Simulation summary

Within r²SCAN+rVV10, In₂BaBr₆ (space group #146) is found to have a zz component of the Ba electric-field-gradient tensor in its principal axis system of 4.45 ×10²¹ V/m², an electric field gradient asymmetry η at the barium nucleus of 0.00, a magnitude of e²qQ/h at the Ba site of 25.4 MHz and a highest Ba NQR frequency of 12.7 MHz.

C₅H₄CuO₄ (space group #92) was studied in r²SCAN+rVV10, where its zz component of the Cu electric-field-gradient tensor in its principal axis system equals -7.51 ×10²¹ V/m², its electric field gradient asymmetry η at the copper nucleus equals 0.11, its magnitude of e²qQ/h at the Cu site equals 40.0 MHz and its highest Cu NQR frequency equals 20.0 MHz.

Within DFT (r2SCAN), Zn₃Pd₁₂As (space group #123) is found to have a zz component of the As electric-field-gradient tensor in its principal axis system of 1.90 ×10²¹ V/m², an electric field gradient asymmetry η at the arsenic nucleus of 0.00, a magnitude of e²qQ/h at the As site of 14.3 MHz and a highest As NQR frequency of 7.15 MHz.

Within DFT (r2SCAN), ZnCu₃Ba₂ (space group #69) is found to have a zz component of the Zn electric-field-gradient tensor in its principal axis system of 5.32 ×10²¹ V/m², an electric field gradient asymmetry η at the zinc nucleus of 0.01, a magnitude of e²qQ/h at the Zn site of 15.7 MHz and a highest Zn NQR frequency of 4.71 MHz.

Fe₄V₂GeSi (space group #123) was studied in DFT (r2SCAN), where its zz component of the Fe electric-field-gradient tensor in its principal axis system equals -0.39 ×10²¹ V/m², its electric field gradient asymmetry η at the iron nucleus equals 0.47, its zz component of the Ge electric-field-gradient tensor in its principal axis system equals -0.57 ×10²¹ V/m², its electric field gradient asymmetry η at the germanium nucleus equals 0.15, its magnitude of e²qQ/h at the Ge site equals 2.71 MHz and its highest Ge NQR frequency equals 0.450 MHz.

Pt₆FeTa (space group #123) was studied in DFT (r2SCAN), where its zz component of the Ta electric-field-gradient tensor in its principal axis system equals -2.37 ×10²¹ V/m², its electric field gradient asymmetry η at the tantalum nucleus equals 0.00, its magnitude of e²qQ/h at the Ta site equals 181 MHz, its highest Ta NQR frequency equals 38.9 MHz, its zz component of the Fe electric-field-gradient tensor in its principal axis system equals -2.37 ×10²¹ V/m² and its electric field gradient asymmetry η at the iron nucleus equals 0.00.

Within r²SCAN+rVV10, La₆As₂TeS₃ (space group #12) is found to have a zz component of the As electric-field-gradient tensor in its principal axis system of -0.75 ×10²¹ V/m², an electric field gradient asymmetry η at the arsenic nucleus of 0.77, a magnitude of e²qQ/h at the As site of 5.63 MHz, a highest As NQR frequency of 3.08 MHz, a zz component of the Te electric-field-gradient tensor in its principal axis system of 1.74 ×10²¹ V/m² and an electric field gradient asymmetry η at the tellurium nucleus of 0.81.

Within DFT (r2SCAN), Ti₄C₂SbS (space group #187) is found to have a zz component of the C electric-field-gradient tensor in its principal axis system of 0.27 ×10²¹ V/m², an electric field gradient asymmetry η at the carbon nucleus of 0.00, a zz component of the Sb electric-field-gradient tensor in its principal axis system of -25.3 ×10²¹ V/m², an electric field gradient asymmetry η at the antimony nucleus of 0.00, a magnitude of e²qQ/h at the Sb site of 332 MHz and a highest Sb NQR frequency of 99.5 MHz.

HfSiO4 (space group I41/amd) was studied in DFT (r2SCAN), where its zz component of the Hf electric-field-gradient tensor in its principal axis system equals 13.7 ×10²¹ V/m², its electric field gradient asymmetry η at the hafnium nucleus equals 0.00, its magnitude of e²qQ/h at the Hf site equals 1117 MHz, its highest Hf NQR frequency equals 239 MHz, its zz component of the Si electric-field-gradient tensor in its principal axis system equals -2.14 ×10²¹ V/m² and its electric field gradient asymmetry η at the silicon nucleus equals 0.00.

PdNi₅Co₂ (space group #55) was studied in DFT (r2SCAN), where its zz component of the Co electric-field-gradient tensor in its principal axis system equals 1.18 ×10²¹ V/m², its electric field gradient asymmetry η at the cobalt nucleus equals 0.27, its magnitude of e²qQ/h at the Co site equals 12.0 MHz, its highest Co NQR frequency equals 2.54 MHz, its zz component of the Pd electric-field-gradient tensor in its principal axis system equals -0.75 ×10²¹ V/m² and its electric field gradient asymmetry η at the palladium nucleus equals 0.95.

Zn₃Pd₂CoHf₃ (space group #189) was studied in DFT (r2SCAN), where its zz component of the Hf electric-field-gradient tensor in its principal axis system equals -13.3 ×10²¹ V/m², its electric field gradient asymmetry η at the hafnium nucleus equals 0.61, its magnitude of e²qQ/h at the Hf site equals 1087 MHz, its highest Hf NQR frequency equals 224 MHz, its zz component of the Co electric-field-gradient tensor in its principal axis system equals 2.17 ×10²¹ V/m² and its electric field gradient asymmetry η at the cobalt nucleus equals 0.00.

Within DFT (r2SCAN), CoTaP (space group #62) is found to have a zz component of the Ta electric-field-gradient tensor in its principal axis system of -8.77 ×10²¹ V/m², an electric field gradient asymmetry η at the tantalum nucleus of 0.93, a magnitude of e²qQ/h at the Ta site of 673 MHz, a highest Ta NQR frequency of 131 MHz, a zz component of the Co electric-field-gradient tensor in its principal axis system of 1.67 ×10²¹ V/m² and an electric field gradient asymmetry η at the cobalt nucleus of 0.54.

CaLaRh (space group R-3m) was studied in r²SCAN+rVV10, where its zz component of the Ca electric-field-gradient tensor in its principal axis system equals 0.72 ×10²¹ V/m², its electric field gradient asymmetry η at the calcium nucleus equals 0.00, its magnitude of e²qQ/h at the Ca site equals 0.714 MHz, its highest Ca NQR frequency equals 0.153 MHz, its zz component of the La electric-field-gradient tensor in its principal axis system equals 2.44 ×10²¹ V/m² and its electric field gradient asymmetry η at the lanthanum nucleus equals 0.00.

RuB (space group P-6m2) was studied in DFT (r2SCAN), where its zz component of the Ru electric-field-gradient tensor in its principal axis system equals -7.42 ×10²¹ V/m², its electric field gradient asymmetry η at the ruthenium nucleus equals 0.00, its magnitude of e²qQ/h at the Ru site equals 82.5 MHz, its highest Ru NQR frequency equals 24.8 MHz, its zz component of the B electric-field-gradient tensor in its principal axis system equals -0.21 ×10²¹ V/m² and its electric field gradient asymmetry η at the boron nucleus equals 0.00.

Within DFT (r2SCAN), In₂RhSc₃ (space group #65) is found to have a zz component of the Rh electric-field-gradient tensor in its principal axis system of -2.72 ×10²¹ V/m² and an electric field gradient asymmetry η at the rhodium nucleus of 0.25.

Within r²SCAN+rVV10, Y₆TeSe₅ (space group #12) is found to have a zz component of the Te electric-field-gradient tensor in its principal axis system of -1.19 ×10²¹ V/m² and an electric field gradient asymmetry η at the tellurium nucleus of 0.44.

Within DFT (r2SCAN), NaTmS₂O₈ (space group #11) is found to have a zz component of the Na electric-field-gradient tensor in its principal axis system of -1.45 ×10²¹ V/m², an electric field gradient asymmetry η at the sodium nucleus of 0.84, a magnitude of e²qQ/h at the Na site of 3.64 MHz and a highest Na NQR frequency of 2.02 MHz.

NiCo₂ (space group #71) was studied in DFT (r2SCAN), where its zz component of the Co electric-field-gradient tensor in its principal axis system equals -1.96 ×10²¹ V/m², its electric field gradient asymmetry η at the cobalt nucleus equals 0.34, its magnitude of e²qQ/h at the Co site equals 19.9 MHz, its highest Co NQR frequency equals 4.20 MHz, its zz component of the Ni electric-field-gradient tensor in its principal axis system equals 1.02 ×10²¹ V/m² and its electric field gradient asymmetry η at the nickel nucleus equals 0.49.

Within DFT (r2SCAN), In₃PdLa₂CaGe₂ (space group #38) is found to have a zz component of the Ge electric-field-gradient tensor in its principal axis system of -13.4 ×10²¹ V/m², an electric field gradient asymmetry η at the germanium nucleus of 0.26, a magnitude of e²qQ/h at the Ge site of 63.6 MHz and a highest Ge NQR frequency of 10.5 MHz.

Within DFT (r2SCAN), W3Rh2Ir3 (space group Immm) is found to have a zz component of the Rh electric-field-gradient tensor in its principal axis system of 1.11 ×10²¹ V/m² and an electric field gradient asymmetry η at the rhodium nucleus of 0.70.

CsRb2Sb2Br9 (space group P-3m1) was studied in r²SCAN+rVV10, where its zz component of the Cs electric-field-gradient tensor in its principal axis system equals 0.70 ×10²¹ V/m², its electric field gradient asymmetry η at the cesium nucleus equals 0.00, its magnitude of e²qQ/h at the Cs site equals 0.058 MHz, its highest Cs NQR frequency equals 0.012 MHz, its zz component of the Rb electric-field-gradient tensor in its principal axis system equals -0.069 ×10²¹ V/m² and its electric field gradient asymmetry η at the rubidium nucleus equals 0.00.

RhTlF₄ (space group #15) was studied in DFT (r2SCAN), where its zz component of the Tl electric-field-gradient tensor in its principal axis system equals -5.84 ×10²¹ V/m², its electric field gradient asymmetry η at the thallium nucleus equals 0.68, its zz component of the Rh electric-field-gradient tensor in its principal axis system equals -8.97 ×10²¹ V/m² and its electric field gradient asymmetry η at the rhodium nucleus equals 0.09.

Zn₃AsBr₃ (space group #6) was studied in r²SCAN+rVV10, where its zz component of the As electric-field-gradient tensor in its principal axis system equals -4.28 ×10²¹ V/m², its electric field gradient asymmetry η at the arsenic nucleus equals 0.64, its magnitude of e²qQ/h at the As site equals 32.2 MHz and its highest As NQR frequency equals 17.2 MHz.

Within r²SCAN+rVV10, Sn₂Sr₅P₆ (space group #55) is found to have a zz component of the Sn electric-field-gradient tensor in its principal axis system of -5.83 ×10²¹ V/m² and an electric field gradient asymmetry η at the tin nucleus of 0.57.